When electrons in SrY2GeN4 (Cmcm) is calculated with r2SCAN+SOC, the Seebeck coefficient at 600 K (doping 1e+18 per cm³) is -506 μV/K, the Seebeck coefficient at 600 K (doping 1e+19 per cm³) is -311 μV/K, the Seebeck coefficient at 600 K (doping 1e+20 per cm³) is -138 μV/K and the Seebeck coefficient at 600 K (doping 1e+21 per cm³) is -51 μV/K.